DFT results

A neutral Rb vacancy in RbBrCl2 (space group P63/mmc) (32-atom cell) was studied in LDA, where its total spin moment per cell equals 0.961 μ_B and its largest atomic spin magnetic moment equals 0.047 μ_B.

Within r2SCAN+D4, a neutral Cl vacancy in Cs2NaBiCl6 (space group Fm-3m) (30-atom cell) is found to have a total spin moment per cell of 1 μ_B and a largest atomic spin magnetic moment of 0.348 μ_B.

Within r2SCAN+rVV10, a vanadium substitutional on silicon in Zn₂SiO₄ (space group I4̄2d, tetragonal) (1-in-4 replacement) is found to have a total spin moment per cell of 1 μ_B and a largest atomic spin magnetic moment of 0.798 μ_B.

Within r2SCAN, the neutral iodine vacancy (V_I) in ThRb₂Cl₂I₄ (space group C2/m, monoclinic) (36-atom host supercell) is found to have a total spin moment per cell of 1 μ_B and a largest atomic spin magnetic moment of 0.356 μ_B.

Within PBEsol+U, a nickel substitutional on manganese (Ni_Mn) in MnMg₃O₄ (space group Cmmm, orthorhombic) (1-in-8 replacement) is found to have a total spin moment per cell of 3 μ_B and a largest atomic spin magnetic moment of 4.589 μ_B.

An oxygen substitutional on nitrogen (O_N) in KCN (space group Pmmn, orthorhombic) (1-in-8 replacement) was studied in v2-sregTM, where its total spin moment per cell equals 1.012 μ_B and its largest atomic spin magnetic moment equals 0.284 μ_B.

A nickel substitutional on chromium (Ni_Cr) in AuCrF₆ (space group R3̄, rhombohedral) (1-in-4 replacement) was studied in r2SCAN, where its total spin moment per cell equals 8 μ_B and its largest atomic spin magnetic moment equals 1.895 μ_B.

Within r2SCAN+D3(BJ)-ATM, a ruthenium substitutional on silicon (Ru_Si) in zircon-type ZrSiO₄ (1-in-8 replacement) is found to have a total spin moment per cell of 2 μ_B and a largest atomic spin magnetic moment of 1.055 μ_B.

Within PBEsol, a gallium substitutional on cadmium (Ga_Cd) (next to 3 S and 1 Te) in Cd₃Mg₃STe₅ (space group P3m1, trigonal) (1-in-12 replacement) (remark: doubtful: the moment doesn't fit the electron count, so bands are partly filled on this k-mesh) is found to have a total spin moment per cell of 0.556 μ_B and a largest atomic spin magnetic moment of 0.117 μ_B.

An aluminum substitutional on iron (Al_Fe) (next to 8 Fe) in Ni₂PtFe₉ (space group P4/mmm, tetragonal) (1-in-18 replacement) was studied in PBEsol (remark: doubtful: the cells may differ in a second way, such as a distortion that only some of them made, so their differences needn't come from the stated change), where its total spin moment per cell equals 39.06 μ_B.

An iron substitutional on selenium (Fe_Se) (site 1 of 2) in β-SeO₂ (x_Fe = 12.5%) was studied in rVV10, where its total spin moment per cell equals 4 μ_B and its largest atomic spin magnetic moment equals 3.014 μ_B.

Within r2SCAN, a scandium substitutional on zirconium (Sc_Zr) in K2NiF4-type ZrBa₂O₄ (1-in-5 replacement) is found to have a total spin moment per cell of 1 μ_B and a largest atomic spin magnetic moment of 0.194 μ_B.

Within LDA, a cadmium substitutional on aluminum (Cd_Al) (site 4 of 4) in Al₇N₂As₅ (space group Cm, monoclinic) (1-in-14 replacement) (remark: doubtful) is found to have a total spin moment per cell of 0.000 μ_B and a largest atomic spin magnetic moment of 0.000 μ_B.

Cd substituting for Ga (site 1 of 4) in Ga4Al4NP7 (space group P1) (1 in 8) was studied in PBEsol (remark: doubtful: it relaxed to a cell whose proportions differ from the given one's by over 8%), where its total spin moment per cell equals 0.554 μ_B and its largest atomic spin magnetic moment equals 0.106 μ_B.

Bi substituting for Te (site 1 of 3) in Mo4S5Te3 (space group Pm) (1 in 6) was studied in r2SCAN+D3(BJ) (remark: doubtful: the moment doesn't fit the electron count, so bands are partly filled on this k-mesh), where its total spin moment per cell equals 0.875 μ_B and its largest atomic spin magnetic moment equals 0.240 μ_B.

Ag substituting for Mg (site 1 of 2) in beta-MgMoO4 (space group C2/m) (1 in 4) was studied in PBEsol, where its total spin moment per cell equals 1 μ_B and its largest atomic spin magnetic moment equals 0.443 μ_B.

A scandium substitutional on nickel (Sc_Ni) in L12 Ni₃Mn (1-in-24 replacement) was studied in BEEF-vdW (remark: doubtful), where its total spin moment per cell equals 37.13 μ_B.

Within LDA, a barium substitutional on cesium (Ba_Cs) in CaCsHF₂ (space group P4/mmm, tetragonal) (1-in-8 replacement) (remark: doubtful) is found to have a total spin moment per cell of 0.000 μ_B and a largest atomic spin magnetic moment of 0.000 μ_B.

A neutral copper interstitial defect (Cuᵢ) in TlGeSbBr₆ (space group P312, trigonal) (27-atom host supercell) was studied in HLE16, where its total spin moment per cell equals 1.002 μ_B and its largest atomic spin magnetic moment equals 0.165 μ_B.

Within r2SCAN, a sulfur substitutional on chlorine (S_Cl) (next to 1 Mg and 2 Mn) in a sheet of MnMg₂Cl₆ (1-in-18 replacement) is found to have a total spin moment per cell of 14 μ_B and a largest atomic spin magnetic moment of 4.555 μ_B.

Nb substituting for Sb (site 2 of 2) in hexagonal GeSb4Te7 (space group P-3m1) (1 in 16) was studied in EV93, where its total spin moment per cell equals 1.995 μ_B and its largest atomic spin magnetic moment equals 1.441 μ_B.

A tantalum substitutional on germanium (Ta_Ge) in rutile GeO₂ (1-in-8 replacement) was studied in PBEsol (remark: doubtful: the moment doesn't fit the electron count, so bands are partly filled on this k-mesh), where its total spin moment per cell equals 0.647 μ_B and its largest atomic spin magnetic moment equals 0.241 μ_B.

A rhodium substitutional on cadmium (Rh_Cd) in cinnabar-type CdTe (space group P3₁21, trigonal) (1-in-12 replacement) was studied in LDA (remark: doubtful), where its total spin moment per cell equals 0.270 μ_B and its largest atomic spin magnetic moment equals 0.092 μ_B.

A beryllium substitutional on oxygen (Be_O) in CdI2-type NiO₂ (1-in-18 replacement) was studied in r2SCAN+D3(BJ), where its total spin moment per cell equals 2 μ_B and its largest atomic spin magnetic moment equals 0.681 μ_B.

V substituting for Ti in TiSe2O6 (space group R3) (1 in 4) was studied in LDA, where its total spin moment per cell equals 1 μ_B and its largest atomic spin magnetic moment equals 0.988 μ_B.

A hafnium substitutional on vanadium (Hf_V) (site 1 of 2) in SnV₂ZrSe₈ (space group P2/m, monoclinic) (1-in-4 replacement) was studied in HSE06+D3(BJ), where its total spin moment per cell equals 3.456 μ_B and its largest atomic spin magnetic moment equals 1.884 μ_B.

Within LDA, Au substituting for Be in BeH2O2 (space group P212121) (1 in 8) is found to have a total spin moment per cell of 1 μ_B and a largest atomic spin magnetic moment of 0.444 μ_B.

Within MS0, the neutral magnesium vacancy (V_Mg) (site 2 of 3) in ordered Mg₀.₆₂₅Zn₀.₃₇₅O (space group P2/m, monoclinic) (32-atom host supercell) is found to have a total spin moment per cell of 2 μ_B and a largest atomic spin magnetic moment of 0.217 μ_B.

Within r2SCAN, a rhodium substitutional on ruthenium (Rh_Ru) in RuSr₃NaO₆ (space group R3̄c, rhombohedral) (1-in-4 replacement) (remark: not the ground state; doubtful) is found to have a total spin moment per cell of 7 μ_B and a largest atomic spin magnetic moment of 1.768 μ_B.

A neutral aluminum antisite on the arsenic site (Al_As) (site 2 of 6) in Al₆GaAs₆Sb (space group Cm, monoclinic) (42-atom host supercell) was studied in r2SCAN, where its total spin moment per cell equals 2 μ_B and its largest atomic spin magnetic moment equals 0.335 μ_B.

Ti substituting for V in zircon-type ScVO4 (space group I41/amd) (1 in 8) was studied in r2SCAN, where its total spin moment per cell equals 1 μ_B and its largest atomic spin magnetic moment equals 0.153 μ_B.

The neutral antimony vacancy (V_Sb) in AcLiSbH (space group P3m1, trigonal) (32-atom host supercell) was studied in BLYP (remark: doubtful: the moment doesn't fit the electron count, so bands are partly filled on this k-mesh), where its total spin moment per cell equals 0.726 μ_B and its largest atomic spin magnetic moment equals 0.029 μ_B.